Relaxed structures from a DFT study of an As vacancy near the interface of pseudomorphic Al0.25Ga0.75As on GaAs(001)

They can include metastable forms and reference structures, such as a clean host or a free molecule. Learned potentials proposed many of the starting structures, and made any amorphous part.

A periodic cell (Al12As95Ga84, charge -4, net moment 1 μB), relaxed in r2SCAN:
191
Lattice="11.3359 0 0 0 11.3359 0 0 0 34.0223" pbc="T T T"
As 1.436 1.437 0.71
As 7.099 1.433 0.711
As 4.272 4.272 0.709
As 9.942 4.278 0.714
As 1.432 7.1 0.711
As 7.102 7.103 0.707
As 4.277 9.943 0.714
As 9.944 9.945 0.709
Ga 2.861 0.027 2.147
Ga 8.532 0.029 2.147
Ga 0.026 2.862 2.147
Ga 5.687 2.857 2.146
Ga 2.856 5.688 2.146
Ga 8.528 5.702 2.148
Ga 0.028 8.533 2.147
Ga 5.701 8.529 2.148
As 7.108 4.278 3.544
As 4.277 7.109 3.544
As 4.278 1.438 3.561
As 9.953 1.442 3.553
As 1.437 4.279 3.561
As 9.944 7.124 3.555
As 7.123 9.945 3.555
As 1.441 9.954 3.553
Ga 0.029 0.03 5.01
Ga 5.712 0.027 4.995
Ga 2.836 2.837 4.998
Ga 8.534 2.87 4.978
Ga 0.026 5.713 4.995
Ga 5.694 5.694 4.981
Ga 2.869 8.535 4.978
Ga 8.552 8.553 5.012
As 1.433 1.434 6.425
As 7.152 1.434 6.387
As 4.269 4.269 6.369
As 9.942 4.288 6.381
As 7.115 7.116 6.382
As 1.433 7.152 6.387
As 4.287 9.943 6.382
As 9.96 9.961 6.434
Ga 5.702 2.843 7.779
Ga 2.842 5.703 7.779
Ga 8.536 5.711 7.822
Ga 5.71 8.537 7.822
Ga 8.617 0.114 7.907
Ga 11.268 2.816 7.86
Ga 0.113 8.618 7.907
Ga 2.815 11.269 7.86
As 4.286 1.425 9.155
As 1.424 4.287 9.155
As 7.093 4.274 9.192
As 4.273 7.094 9.192
As 9.95 7.143 9.22
As 7.142 9.95 9.22
As 10.1 1.347 9.395
As 1.346 10.1 9.395
Ga 2.781 2.782 10.547
Ga 8.537 2.804 10.538
Ga 2.803 8.538 10.538
Ga 5.671 0.005 10.617
Ga 0.004 5.672 10.617
Ga 5.673 5.674 10.624
Ga 8.602 8.603 10.71
As 10.099 10.1 11.918
As 7.103 1.413 12.022
As 4.227 4.228 11.981
As 9.855 4.275 12.011
As 1.413 7.104 12.022
As 7.106 7.107 12.009
As 4.274 9.856 12.011
Ga 1.476 1.477 12.084
Ga 11.221 2.745 13.339
Ga 2.744 11.222 13.339
Ga 5.628 2.795 13.403
Ga 2.794 5.629 13.403
Ga 8.463 5.666 13.425
Ga 5.665 8.464 13.425
Ga 11.24 8.533 13.375
Ga 8.532 11.241 13.375
As 4.189 1.349 14.8
As 1.348 4.19 14.8
As 7.045 4.219 14.841
As 4.218 7.046 14.841
As 9.898 7.062 14.848
As 7.061 9.899 14.848
As 9.84 1.39 14.865
As 1.389 9.841 14.865
Ga 2.794 2.795 16.203
Ga 5.633 5.634 16.245
Ga 11.313 5.625 16.231
Ga 8.475 8.476 16.246
Ga 5.624 11.314 16.231
Ga 11.31 11.311 16.217
Ga 8.446 2.792 16.264
Ga 2.791 8.447 16.264
As 1.386 1.387 17.669
As 7.029 1.381 17.697
As 4.208 4.209 17.665
As 9.884 4.219 17.675
As 1.38 7.03 17.697
As 7.053 7.054 17.68
As 4.218 9.886 17.675
As 9.896 9.897 17.675
Ga 5.621 2.804 19.09
Ga 11.306 2.802 19.077
Ga 2.803 5.622 19.09
Ga 8.475 5.639 19.083
Ga 5.638 8.476 19.083
Ga 11.304 8.473 19.083
Ga 2.801 11.307 19.077
Ga 8.472 11.305 19.083
As 4.211 1.385 20.528
As 9.889 1.387 20.52
As 1.384 4.212 20.528
As 7.051 4.222 20.518
As 4.221 7.052 20.518
As 9.888 7.057 20.523
As 1.387 9.89 20.52
As 7.056 9.889 20.523
Ga 2.804 2.805 21.942
Ga 8.476 2.811 21.93
Al 5.644 5.644 21.929
Al 11.311 5.643 21.929
Ga 2.81 8.477 21.93
Ga 8.477 8.478 21.936
Al 5.642 11.312 21.929
Al 11.31 11.311 21.928
As 1.386 1.387 23.366
As 7.058 1.392 23.359
As 4.23 4.231 23.36
As 9.897 4.231 23.36
As 1.391 7.059 23.359
As 7.058 7.059 23.362
As 4.23 9.898 23.36
As 9.898 9.899 23.362
Ga 5.654 2.821 24.777
Ga 11.32 2.821 24.778
Ga 2.82 5.655 24.777
Ga 8.488 5.655 24.778
Ga 5.654 8.489 24.778
Ga 11.323 8.489 24.777
Ga 2.82 11.32 24.778
Ga 8.488 11.324 24.777
As 4.238 1.405 26.208
As 9.905 1.405 26.21
As 1.404 4.239 26.208
As 7.072 4.239 26.209
As 4.238 7.073 26.209
As 9.906 7.073 26.209
As 1.404 9.905 26.21
As 7.072 9.907 26.209
Ga 2.832 2.833 27.628
Ga 8.499 2.833 27.629
Al 5.664 5.665 27.621
Al 11.333 5.666 27.621
Ga 2.832 8.5 27.629
Ga 8.501 8.502 27.628
Al 5.665 11.333 27.621
Al 11.332 11.333 27.622
As 1.412 1.413 29.045
As 7.08 1.413 29.046
As 4.253 4.254 29.047
As 9.921 4.254 29.047
As 1.412 7.081 29.046
As 7.08 7.081 29.045
As 4.253 9.921 29.047
As 9.921 9.922 29.048
Ga 2.845 0.011 30.47
Ga 8.513 0.014 30.472
Ga 0.011 2.845 30.47
Ga 5.68 2.845 30.471
Ga 2.844 5.681 30.471
Ga 8.512 5.681 30.471
Ga 0.013 8.514 30.472
Ga 5.68 8.513 30.471
As 4.263 1.429 31.893
As 9.93 1.432 31.896
As 1.429 4.264 31.893
As 7.097 4.263 31.895
As 4.262 7.098 31.895
As 9.931 7.099 31.894
As 1.431 9.931 31.896
As 7.098 9.932 31.894
Al 0.021 0.021 33.315
Al 5.687 0.019 33.315
Ga 2.853 2.854 33.322
Ga 8.52 2.856 33.329
Al 0.018 5.687 33.315
Al 5.686 5.687 33.315
Ga 2.855 8.521 33.329
Ga 8.523 8.524 33.324

A periodic cell (Al12As95Ga84, charge -4, net moment 1 μB), relaxed in r2SCAN:
191
Lattice="11.3359 0 0 0 11.3359 0 0 0 34.0223" pbc="T T T"
As 1.397 1.398 0.711
As 7.069 1.402 0.712
As 4.24 4.241 0.708
As 9.908 4.244 0.713
As 1.401 7.07 0.712
As 7.067 7.068 0.708
As 4.243 9.909 0.713
As 9.913 9.914 0.708
Ga 5.647 2.816 2.147
Ga 11.318 2.818 2.147
Ga 2.815 5.647 2.146
Ga 8.478 5.651 2.148
Ga 5.65 8.479 2.148
Ga 11.323 8.493 2.146
Ga 2.817 11.319 2.147
Ga 8.492 11.324 2.146
As 9.902 7.07 3.544
As 7.069 9.902 3.544
As 4.226 1.401 3.553
As 9.901 1.405 3.56
As 1.4 4.227 3.553
As 7.055 4.235 3.555
As 4.235 7.056 3.555
As 1.404 9.902 3.56
Ga 0.005 0.006 4.998
Ga 2.811 2.812 5.01
Ga 8.464 2.814 4.994
Ga 5.624 5.625 5.012
Ga 11.307 5.643 4.979
Ga 2.814 8.465 4.994
Ga 8.483 8.484 4.981
Ga 5.642 11.308 4.979
As 1.406 1.407 6.425
As 7.024 1.407 6.386
As 4.215 4.216 6.434
As 9.887 4.233 6.381
As 1.406 7.024 6.386
As 7.06 7.06 6.382
As 4.232 9.888 6.381
As 9.907 9.908 6.368
Ga 8.463 5.638 7.822
Ga 5.637 8.464 7.822
Ga 11.331 8.472 7.779
Ga 8.471 11.332 7.779
Ga 2.906 0.024 7.86
Ga 5.557 2.725 7.907
Ga 0.023 2.907 7.86
Ga 2.724 5.558 7.907
As 9.886 1.414 9.155
As 7.03 4.224 9.219
As 4.223 7.031 9.219
As 9.899 7.08 9.192
As 1.413 9.887 9.155
As 7.08 9.9 9.192
As 4.074 1.492 9.394
As 1.491 4.074 9.394
Ga 5.633 0.032 10.538
Ga 0.052 0.052 10.546
Ga 0.031 5.634 10.538
Ga 8.499 2.831 10.617
Ga 2.83 8.5 10.617
Ga 8.495 8.496 10.624
Ga 5.567 5.568 10.71
As 4.069 4.069 11.915
As 7.066 1.421 12.022
As 9.895 4.314 12.011
As 1.42 7.067 12.022
As 7.061 7.062 12.008
As 4.313 9.896 12.011
As 9.941 9.942 11.98
Ga 1.349 1.35 12.09
Ga 2.943 0.084 13.341
Ga 0.083 2.943 13.341
Ga 8.538 0.036 13.403
Ga 5.632 2.926 13.374
Ga 2.925 5.633 13.374
Ga 8.499 5.702 13.425
Ga 0.035 8.538 13.403
Ga 5.701 8.5 13.425
As 9.973 1.481 14.802
As 7.102 4.265 14.848
As 4.264 7.103 14.848
As 9.944 7.119 14.841
As 7.118 9.945 14.841
As 1.48 9.974 14.802
As 4.322 1.44 14.864
As 1.439 4.323 14.864
Ga 0.032 0.033 16.201
Ga 8.537 2.85 16.234
Ga 2.852 2.853 16.219
Ga 5.688 5.688 16.243
Ga 2.849 8.538 16.234
Ga 8.529 8.53 16.248
Ga 5.716 0.036 16.261
Ga 0.035 5.717 16.261
As 1.437 1.438 17.668
As 7.129 1.443 17.697
As 4.269 4.269 17.675
As 9.945 4.28 17.676
As 1.442 7.13 17.697
As 7.106 7.107 17.679
As 4.279 9.946 17.676
As 9.956 9.957 17.666
Ga 2.855 0.025 19.077
Ga 8.539 0.023 19.09
Ga 0.024 2.856 19.077
Ga 5.688 2.856 19.083
Ga 2.856 5.689 19.083
Ga 8.523 5.687 19.083
Ga 0.022 8.54 19.09
Ga 5.686 8.524 19.083
As 4.27 1.437 20.521
As 9.948 1.44 20.528
As 1.437 4.271 20.521
As 7.103 4.272 20.523
As 4.271 7.104 20.523
As 9.938 7.109 20.519
As 1.439 9.949 20.528
As 7.108 9.939 20.519
Al 0.021 0.021 21.937
Al 5.684 0.015 21.925
Ga 2.85 2.851 21.934
Ga 8.518 2.85 21.933
Al 0.014 5.685 21.925
Al 5.684 5.684 21.931
Ga 2.849 8.519 21.933
Ga 8.517 8.517 21.934
As 1.432 1.433 23.367
As 7.095 1.428 23.359
As 4.268 4.269 23.362
As 9.936 4.27 23.36
As 1.427 7.096 23.359
As 7.096 7.097 23.362
As 4.27 9.937 23.36
As 9.937 9.937 23.361
Ga 2.846 0.01 24.778
Ga 8.512 0.011 24.777
Ga 0.009 2.847 24.778
Ga 5.678 2.844 24.777
Ga 2.843 5.679 24.777
Ga 8.511 5.678 24.777
Ga 0.01 8.512 24.777
Ga 5.677 8.512 24.777
As 4.26 1.426 26.21
As 9.926 1.426 26.209
As 1.425 4.26 26.21
As 7.093 4.259 26.209
As 4.258 7.094 26.209
As 9.926 7.094 26.209
As 1.426 9.927 26.209
As 7.093 9.927 26.209
Al 0.002 0.003 27.621
Al 5.671 0.003 27.622
Ga 2.837 2.837 27.628
Ga 8.504 2.837 27.628
Al 0.002 5.672 27.622
Al 5.669 5.67 27.621
Ga 2.836 8.505 27.628
Ga 8.505 8.505 27.628
As 1.414 1.415 29.046
As 7.082 1.415 29.046
As 4.255 4.255 29.047
As 9.923 4.256 29.045
As 1.414 7.083 29.046
As 7.082 7.083 29.045
As 4.256 9.924 29.045
As 9.923 9.924 29.046
Ga 5.663 2.829 30.471
Ga 11.332 2.832 30.47
Ga 2.829 5.664 30.471
Ga 8.498 5.665 30.47
Ga 5.664 8.499 30.47
Ga 11.332 8.499 30.47
Ga 2.831 11.333 30.47
Ga 8.498 11.333 30.47
As 4.245 1.411 31.896
As 9.912 1.414 31.894
As 1.41 4.245 31.896
As 7.08 4.245 31.894
As 4.244 7.081 31.894
As 9.913 7.081 31.895
As 1.413 9.913 31.893
As 7.08 9.913 31.895
Ga 2.82 2.821 33.326
Ga 8.491 2.825 33.327
Al 5.655 5.656 33.313
Al 11.323 5.659 33.317
Ga 2.824 8.492 33.327
Ga 8.491 8.492 33.326
Al 5.658 11.324 33.317
Al 11.325 11.326 33.311

A periodic cell (Al12As95Ga84, charge -3), relaxed in r2SCAN:
191
Lattice="11.3359 0 0 0 11.3359 0 0 0 34.0223" pbc="T T T"
As 1.427 1.428 0.706
As 7.091 1.425 0.707
As 4.263 4.264 0.703
As 9.933 4.269 0.707
As 1.424 7.092 0.707
As 7.094 7.094 0.703
As 4.268 9.934 0.707
As 9.936 9.937 0.702
Ga 2.851 0.017 2.147
Ga 8.523 0.019 2.146
Ga 5.677 2.848 2.146
Ga 0.016 2.852 2.147
Ga 2.847 5.678 2.146
Ga 8.519 5.692 2.148
Ga 0.018 8.524 2.146
Ga 5.691 8.52 2.148
As 9.944 1.433 3.549
As 7.099 4.27 3.54
As 4.269 7.1 3.54
As 1.432 9.945 3.549
As 4.269 1.429 3.556
As 1.428 4.27 3.556
As 9.936 7.114 3.55
As 7.113 9.937 3.55
Ga 0.022 0.023 5.009
Ga 5.705 0.02 4.994
Ga 2.829 2.829 4.997
Ga 8.526 2.862 4.978
Ga 0.019 5.706 4.994
Ga 5.687 5.687 4.981
Ga 2.862 8.527 4.978
Ga 8.545 8.546 5.011
As 1.427 1.428 6.421
As 7.145 1.428 6.383
As 4.262 4.263 6.365
As 9.936 4.283 6.378
As 1.427 7.146 6.383
As 7.109 7.11 6.378
As 4.282 9.937 6.378
As 9.954 9.955 6.43
Ga 5.698 2.839 7.778
Ga 2.838 5.699 7.778
Ga 8.532 5.707 7.822
Ga 5.707 8.533 7.822
Ga 8.613 0.11 7.906
Ga 11.264 2.812 7.859
Ga 0.109 8.614 7.906
Ga 2.811 11.264 7.859
As 4.283 1.421 9.154
As 1.42 4.284 9.154
As 7.089 4.271 9.19
As 4.27 7.09 9.191
As 9.947 7.141 9.218
As 7.14 9.948 9.218
As 10.096 1.344 9.393
As 1.343 10.097 9.393
Ga 2.781 2.781 10.545
Ga 8.536 2.804 10.537
Ga 2.803 8.537 10.537
Ga 5.671 0.005 10.617
Ga 0.004 5.672 10.617
Ga 5.673 5.674 10.622
Ga 8.603 8.604 10.709
As 10.102 10.103 11.918
As 7.104 1.415 12.022
As 4.228 4.228 11.981
As 9.856 4.276 12.011
As 1.414 7.105 12.022
As 7.108 7.108 12.008
As 4.276 9.857 12.011
Ga 1.478 1.479 12.086
Ga 11.225 2.752 13.341
Ga 2.751 11.226 13.341
Ga 5.633 2.8 13.403
Ga 2.799 5.634 13.403
Ga 8.467 5.671 13.425
Ga 5.67 8.468 13.425
Ga 11.246 8.538 13.374
Ga 8.537 11.246 13.374
As 4.196 1.355 14.804
As 1.354 4.196 14.804
As 7.052 4.225 14.844
As 4.224 7.052 14.844
As 9.903 7.069 14.85
As 7.068 9.904 14.85
As 9.845 1.396 14.868
As 1.395 9.846 14.868
Ga 2.802 2.802 16.205
Ga 5.641 5.642 16.245
Ga 11.32 5.633 16.231
Ga 8.482 8.483 16.246
Ga 5.632 11.32 16.231
Ga 11.318 11.319 16.217
Ga 8.453 2.8 16.265
Ga 2.799 8.454 16.265
As 1.393 1.394 17.672
As 7.037 1.388 17.7
As 4.217 4.218 17.67
As 9.893 4.228 17.679
As 1.387 7.038 17.7
As 7.061 7.062 17.683
As 4.227 9.894 17.679
As 9.905 9.906 17.679
Ga 5.63 2.812 19.091
Ga 11.315 2.811 19.078
Ga 2.811 5.631 19.091
Ga 8.483 5.648 19.084
Ga 5.647 8.484 19.084
Ga 11.313 8.482 19.084
Ga 2.81 11.316 19.078
Ga 8.481 11.314 19.084
As 4.221 1.396 20.532
As 9.898 1.398 20.525
As 1.395 4.222 20.532
As 7.062 4.231 20.523
As 4.231 7.063 20.523
As 9.897 7.067 20.528
As 1.397 9.899 20.525
As 7.066 9.898 20.528
Ga 2.812 2.813 21.944
Ga 8.485 2.82 21.932
Al 5.653 5.654 21.93
Al 11.32 5.652 21.93
Ga 2.818 8.486 21.932
Ga 8.486 8.487 21.938
Al 5.651 11.321 21.93
Al 11.319 11.32 21.929
As 1.395 1.396 23.371
As 7.067 1.4 23.364
As 4.24 4.241 23.364
As 9.907 4.241 23.363
As 1.399 7.068 23.364
As 7.066 7.067 23.366
As 4.24 9.908 23.363
As 9.908 9.909 23.366
Ga 5.658 2.825 24.779
Ga 11.323 2.825 24.781
Ga 2.824 5.659 24.779
Ga 8.492 5.659 24.78
Ga 5.657 8.493 24.78
Ga 11.326 8.493 24.779
Ga 2.824 11.324 24.781
Ga 8.492 11.327 24.779
As 4.242 1.41 26.208
As 9.908 1.41 26.21
As 1.409 4.242 26.208
As 7.077 4.242 26.209
As 4.241 7.078 26.209
As 9.91 7.079 26.208
As 1.409 9.909 26.21
As 7.077 9.911 26.208
Ga 2.83 2.831 27.631
Ga 8.498 2.832 27.633
Al 5.665 5.666 27.621
Al 11.333 5.666 27.621
Ga 2.831 8.499 27.633
Ga 8.499 8.5 27.632
Al 5.665 11.334 27.621
Al 11.333 11.334 27.621
As 1.411 1.412 29.046
As 7.079 1.412 29.046
As 4.253 4.254 29.045
As 9.921 4.255 29.045
As 1.411 7.08 29.046
As 7.079 7.08 29.046
As 4.254 9.922 29.045
As 9.922 9.923 29.046
Ga 2.837 0.003 30.473
Ga 8.506 0.005 30.474
Ga 0.002 2.838 30.473
Ga 5.671 2.838 30.473
Ga 2.837 5.672 30.473
Ga 8.505 5.672 30.474
Ga 0.004 8.507 30.474
Ga 5.671 8.506 30.474
As 4.255 1.423 31.888
As 9.922 1.425 31.891
As 1.422 4.256 31.888
As 7.09 4.255 31.889
As 4.254 7.091 31.889
As 9.922 7.092 31.889
As 1.424 9.923 31.891
As 7.091 9.924 31.889
Al 0.012 0.013 33.313
Al 5.678 0.01 33.314
Ga 2.843 2.844 33.323
Ga 8.51 2.846 33.33
Al 0.009 5.679 33.314
Al 5.677 5.678 33.314
Ga 2.845 8.511 33.33
Ga 8.513 8.514 33.326

A periodic cell (Al12As95Ga84, charge -2, net moment 1 μB), relaxed in r2SCAN:
191
Lattice="11.3359 0 0 0 11.3359 0 0 0 34.0223" pbc="T T T"
As 1.432 1.433 0.708
As 7.095 1.428 0.707
As 4.266 4.267 0.704
As 9.937 4.272 0.707
As 1.427 7.096 0.707
As 7.097 7.098 0.704
As 4.271 9.938 0.707
As 9.938 9.939 0.703
Ga 2.858 0.022 2.143
Ga 8.526 0.022 2.141
Ga 0.021 2.859 2.143
Ga 5.683 2.852 2.14
Ga 2.851 5.684 2.14
Ga 8.524 5.695 2.142
Ga 0.021 8.527 2.141
Ga 5.694 8.525 2.142
As 9.949 1.437 3.545
As 7.105 4.273 3.539
As 4.272 7.105 3.539
As 1.436 9.95 3.545
As 4.278 1.434 3.557
As 1.433 4.279 3.557
As 9.94 7.117 3.551
As 7.116 9.941 3.551
Ga 0.027 0.028 4.996
Ga 5.714 0.026 4.992
Ga 2.84 2.841 4.985
Ga 8.533 2.865 4.968
Ga 0.025 5.715 4.992
Ga 5.693 5.694 4.97
Ga 2.864 8.534 4.968
Ga 8.546 8.546 5.002
As 1.436 1.437 6.407
As 7.16 1.432 6.388
As 4.272 4.273 6.362
As 9.939 4.287 6.376
As 7.112 7.113 6.378
As 1.431 7.161 6.388
As 4.286 9.94 6.376
As 9.958 9.959 6.421
Ga 11.285 2.823 7.839
Ga 5.712 2.851 7.766
Ga 2.85 5.713 7.766
Ga 8.538 5.712 7.815
Ga 5.711 8.539 7.815
Ga 2.822 11.286 7.839
Ga 8.623 0.097 7.902
Ga 0.096 8.624 7.902
As 4.297 1.429 9.139
As 1.428 4.298 9.139
As 7.102 4.273 9.192
As 4.272 7.103 9.192
As 9.947 7.143 9.219
As 7.142 9.948 9.219
As 10.107 1.364 9.383
As 1.363 10.108 9.383
Ga 2.79 2.791 10.512
Ga 5.677 0.017 10.605
Ga 8.537 2.803 10.557
Ga 0.015 5.678 10.605
Ga 5.669 5.67 10.621
Ga 2.802 8.538 10.557
Ga 8.598 8.599 10.707
As 10.097 10.097 11.911
Ga 1.439 1.44 11.977
As 7.104 1.411 12.025
As 4.22 4.221 11.975
As 9.884 4.262 12.004
As 1.41 7.105 12.025
As 7.101 7.102 12.005
As 4.261 9.885 12.004
Ga 11.222 2.734 13.396
Ga 5.629 2.799 13.398
Ga 2.798 5.63 13.398
Ga 8.468 5.659 13.44
Ga 5.658 8.469 13.44
Ga 11.231 8.531 13.372
Ga 2.733 11.223 13.396
Ga 8.53 11.232 13.372
As 4.185 1.364 14.801
As 1.363 4.186 14.801
As 7.045 4.217 14.842
As 4.216 7.046 14.842
As 9.898 7.064 14.85
As 7.062 9.899 14.85
As 9.836 1.371 14.876
As 1.37 9.836 14.876
Ga 2.799 2.8 16.226
Ga 11.307 5.623 16.235
Ga 5.622 11.308 16.235
Ga 11.309 11.31 16.246
Ga 8.447 2.8 16.274
Ga 5.638 5.639 16.253
Ga 2.799 8.448 16.274
Ga 8.475 8.476 16.257
As 1.389 1.39 17.679
As 7.028 1.383 17.694
As 4.216 4.218 17.674
As 9.888 4.222 17.681
As 1.381 7.029 17.694
As 7.056 7.057 17.686
As 4.221 9.889 17.681
As 9.894 9.895 17.687
Ga 5.628 2.809 19.098
Ga 11.31 2.807 19.089
Ga 2.808 5.629 19.098
Ga 8.479 5.644 19.093
Ga 5.643 8.48 19.093
Ga 11.308 8.472 19.091
Ga 2.806 11.311 19.089
Ga 8.471 11.309 19.091
As 4.218 1.393 20.533
As 9.891 1.394 20.524
As 1.392 4.219 20.533
As 7.059 4.226 20.524
As 4.225 7.06 20.524
As 9.893 7.062 20.53
As 1.393 9.892 20.524
As 7.061 9.894 20.53
Ga 8.482 2.816 21.94
Al 11.318 5.649 21.936
Al 5.649 5.65 21.933
Ga 2.815 8.483 21.94
Ga 8.483 8.484 21.945
Al 5.648 11.319 21.936
Al 11.315 11.316 21.931
Ga 2.81 2.811 21.95
As 1.391 1.392 23.369
As 7.064 1.397 23.365
As 4.237 4.238 23.365
As 9.904 4.238 23.365
As 1.397 7.065 23.365
As 7.063 7.064 23.367
As 4.237 9.905 23.365
As 9.905 9.906 23.366
Ga 5.656 2.824 24.783
Ga 11.322 2.822 24.784
Ga 2.823 5.657 24.783
Ga 8.49 5.657 24.784
Ga 5.656 8.491 24.784
Ga 11.325 8.491 24.784
Ga 2.821 11.323 24.784
Ga 8.49 11.326 24.784
As 4.24 1.409 26.208
As 9.907 1.409 26.21
As 1.408 4.241 26.208
As 7.076 4.241 26.209
As 4.24 7.077 26.209
As 9.908 7.077 26.209
As 1.408 9.908 26.21
As 7.076 9.909 26.209
Ga 2.83 2.831 27.633
Ga 8.498 2.832 27.634
Al 5.665 5.666 27.622
Al 11.333 5.666 27.622
Ga 2.831 8.499 27.634
Ga 8.499 8.5 27.634
Al 5.665 11.334 27.622
Al 11.333 11.334 27.623
As 1.411 1.412 29.047
As 7.079 1.412 29.047
As 4.253 4.254 29.046
As 9.921 4.255 29.046
As 1.411 7.08 29.047
As 7.079 7.08 29.047
As 4.254 9.922 29.046
As 9.922 9.923 29.047
Ga 2.839 0.005 30.473
Ga 8.507 0.006 30.474
Ga 0.004 2.84 30.473
Ga 5.672 2.839 30.473
Ga 2.838 5.673 30.473
Ga 8.506 5.673 30.473
Ga 0.005 8.508 30.474
Ga 5.672 8.507 30.473
As 4.257 1.425 31.889
As 9.925 1.427 31.892
As 1.424 4.258 31.889
As 7.092 4.257 31.89
As 4.256 7.093 31.89
As 9.924 7.093 31.889
As 1.426 9.926 31.892
As 7.092 9.925 31.889
Al 0.015 0.016 33.314
Al 5.681 0.013 33.311
Ga 2.846 2.847 33.32
Ga 8.514 2.849 33.326
Al 0.012 5.682 33.311
Al 5.68 5.681 33.313
Ga 2.848 8.514 33.326
Ga 8.516 8.517 33.322

A periodic cell (Al12As95Ga84, charge -2, net moment 1 μB), relaxed in r2SCAN:
191
Lattice="11.3359 0 0 0 11.3359 0 0 0 34.0223" pbc="T T T"
As 1.413 1.414 0.704
As 7.082 1.414 0.705
As 4.252 4.253 0.698
As 9.923 4.254 0.707
As 1.413 7.082 0.705
As 7.081 7.082 0.702
As 4.253 9.924 0.707
As 9.924 9.925 0.698
Ga 2.833 0.002 2.141
Ga 8.507 0.001 2.134
Ga 0.001 2.833 2.141
Ga 5.663 2.834 2.134
Ga 2.834 5.663 2.134
Ga 8.501 5.669 2.137
Ga 0 8.508 2.134
Ga 5.668 8.502 2.137
As 4.251 1.419 3.548
As 9.92 1.414 3.548
As 1.419 4.251 3.548
As 7.077 4.252 3.54
As 4.252 7.078 3.54
As 9.919 7.091 3.54
As 1.414 9.92 3.548
As 7.091 9.919 3.54
Ga 0.002 0.003 4.989
Ga 5.68 0.002 4.972
Ga 2.832 2.832 4.988
Ga 8.49 2.832 4.971
Ga 0.002 5.68 4.972
Ga 5.665 5.665 4.981
Ga 2.832 8.49 4.971
Ga 8.505 8.505 4.98
As 1.417 1.417 6.392
As 7.085 1.417 6.391
As 4.254 4.254 6.394
As 9.898 4.272 6.356
As 1.417 7.085 6.391
As 7.085 7.085 6.387
As 4.272 9.898 6.356
As 9.916 9.916 6.394
Ga 8.512 0.008 7.835
Ga 5.658 2.826 7.835
Ga 11.303 2.867 7.788
Ga 2.826 5.657 7.835
Ga 8.497 5.673 7.827
Ga 0.008 8.512 7.835
Ga 5.673 8.497 7.827
Ga 2.867 11.303 7.788
As 4.214 1.419 9.212
As 9.956 1.415 9.212
As 1.419 4.213 9.212
As 7.089 4.248 9.241
As 4.249 7.089 9.241
As 9.921 7.081 9.241
As 7.081 9.921 9.241
As 1.415 9.955 9.211
Ga 5.615 0.007 10.634
Ga 8.555 2.828 10.635
Ga 0.007 5.615 10.634
Ga 2.827 8.555 10.635
Ga 0.405 0.404 10.707
Ga 2.427 2.426 10.71
Ga 5.616 5.616 10.675
Ga 8.554 8.554 10.675
As 4.108 4.109 11.939
As 10.061 10.062 11.939
As 7.084 1.417 12.029
As 1.417 7.085 12.029
As 7.085 7.085 12.032
As 10.101 4.07 12.098
As 4.069 10.101 12.097
Ga 5.617 2.847 13.399
Ga 2.847 5.617 13.399
Ga 8.57 5.6 13.416
Ga 5.599 8.571 13.416
Ga 11.323 8.553 13.399
Ga 8.553 11.324 13.399
Ga 2.405 0.429 13.458
Ga 0.428 2.407 13.459
As 7.08 4.239 14.827
As 4.239 7.081 14.827
As 9.929 7.091 14.827
As 7.09 9.93 14.827
As 4.224 1.435 14.857
As 9.943 1.401 14.857
As 1.434 4.226 14.857
As 1.4 9.944 14.857
Ga 5.659 0.002 16.233
Ga 8.509 2.832 16.238
Ga 0.001 5.66 16.234
Ga 5.677 5.678 16.235
Ga 2.831 8.51 16.237
Ga 8.492 8.493 16.239
Ga 2.873 2.874 16.292
Ga 11.295 11.296 16.288
As 1.414 1.416 17.674
As 7.082 1.415 17.675
As 4.279 4.281 17.713
As 9.919 4.254 17.677
As 1.414 7.084 17.675
As 7.083 7.084 17.683
As 4.253 9.92 17.677
As 9.893 9.894 17.713
Ga 2.829 0.005 19.084
Ga 8.487 -0.001 19.099
Ga 0.004 2.83 19.084
Ga 5.681 2.836 19.099
Ga 2.834 5.682 19.099
Ga 8.504 5.666 19.09
Ga 5.664 8.505 19.09
Ga 11.334 8.489 19.099
As 4.25 1.419 20.524
As 9.916 1.419 20.524
As 1.417 4.251 20.524
As 7.093 4.252 20.535
As 4.25 7.095 20.535
As 9.916 7.078 20.535
As 1.417 9.918 20.524
As 7.077 9.917 20.535
Al 0 0.001 21.93
Al 5.662 0.002 21.937
Ga 2.833 2.834 21.938
Ga 8.507 2.833 21.945
Al 0.001 5.663 21.937
Al 5.668 5.67 21.935
Ga 2.832 8.509 21.945
Ga 8.5 8.501 21.943
As 1.412 1.414 23.365
As 7.081 1.414 23.366
As 4.253 4.255 23.364
As 9.925 4.253 23.371
As 1.413 7.082 23.366
As 7.08 7.082 23.368
As 4.252 9.926 23.371
As 9.922 9.924 23.364
Ga 2.831 0.003 24.785
Ga 8.502 0 24.781
Ga 0.001 2.832 24.785
Ga 5.667 2.835 24.781
Ga 2.834 5.668 24.781
Ga 8.502 5.668 24.784
Ga -0.001 8.503 24.781
Ga 5.667 8.503 24.784
As 4.249 1.42 26.209
As 9.917 1.417 26.21
As 1.419 4.25 26.209
As 7.085 4.25 26.209
As 4.249 7.086 26.209
As 9.917 7.087 26.209
As 1.416 9.918 26.21
As 7.086 9.919 26.209
Al 5.668 0.001 27.62
Al 11.335 0 27.623
Ga 2.834 2.836 27.633
Ga 8.501 2.834 27.631
Al 0 5.669 27.62
Al 5.667 5.669 27.622
Ga 2.833 8.502 27.631
Ga 8.502 8.503 27.632
As 1.413 1.414 29.046
As 7.08 1.413 29.046
As 4.255 4.256 29.047
As 9.922 4.256 29.044
As 1.412 7.082 29.046
As 7.08 7.082 29.046
As 4.255 9.924 29.044
As 9.922 9.923 29.047
Ga 2.834 0 30.469
Ga 8.501 0.001 30.471
Ga 5.668 2.834 30.471
Ga 11.335 2.835 30.469
Ga 2.833 5.669 30.471
Ga 8.502 5.668 30.47
Ga 0 8.502 30.471
Ga 5.667 8.503 30.47
As 4.25 1.417 31.888
As 9.917 1.42 31.888
As 1.416 4.251 31.888
As 7.087 4.25 31.889
As 4.249 7.088 31.889
As 9.918 7.085 31.889
As 1.419 9.918 31.888
As 7.085 9.919 31.889
Al 0.002 0.003 33.306
Al 5.667 0 33.31
Ga 2.832 2.832 33.317
Ga 8.502 2.835 33.322
Al -0.001 5.668 33.31
Al 5.668 5.669 33.307
Ga 2.834 8.503 33.322
Ga 8.502 8.502 33.319
